Computed values

formula; symmetry; theory; result
CaTl2K3O6; C2/m; r2SCAN; "hole effective mass along b 2.2 m0; effective mass of holes at 19° to the a-axis 2.5 m0; hole effective mass mh* at 19° from the (001) normal 6.0 m0"
LiGaP2Se6; P-31c; r2SCAN+rVV10; "Ga quadrupolar coupling constant CQ (absolute value) 3.76 MHz; highest ν_NQR(Ga) 1.88 MHz; Vzz(P) -0.169 ×10²¹ V/m²; P quadrupolar asymmetry parameter ηQ 0.00; Vzz(Se) 44.4 ×10²¹ V/m²; Se quadrupolar asymmetry parameter ηQ 0.57"
NASICON-type calcium titanium phosphate; -; r2SCAN shifted to the HSE06 gap; "absorption threshold for vertical transitions at α = 1 μm⁻¹ 4.64 eV; calculated absorption onset relative to the band gap 0.00 eV; absorption threshold for vertical transitions at α = 10 μm⁻¹ 4.69 eV; direct optical absorption coefficient α at λ = 589 nm 0.00 per μm; maximum theoretical PV efficiency for a 0.5-micrometer-thick absorber (direct absorption only) 0.0 %"
VGa2NiO6; C2/c; r2SCAN+U; electron effective mass 6.30 m0